Calculated properties

[DFT-r2SCAN] MgIr8 (I4/mmm, No. 139): cell volume per atom = 14.4 A^3/atom
[r²SCAN+rVV10] C14H8CdN4O4 (P21/c, No. 14): cell volume per atom = 10.1 A^3/atom
[DFT-r2SCAN] RbKTcF6 (P-31c, No. 163): cell volume per atom = 17.6 A^3/atom
[DFT-r2SCAN] Ag4Al7 (Cm, No. 8): cell volume per atom = 16.5 A^3/atom
[DFT-r2SCAN] Ag8Au4Bi (Pmm2, No. 25): cell volume per atom = 19.1 A^3/atom
[r²SCAN+rVV10] Cs2HgTiS4 (Fddd, No. 70): cell volume per atom = 31.8 A^3/atom
[r²SCAN+U] Ca2FeWO6 (P1): cell volume per atom = 12.0 A^3/atom
[DFT-r2SCAN] Zr4PdGa (I422): cell volume per atom = 20.2 A^3/atom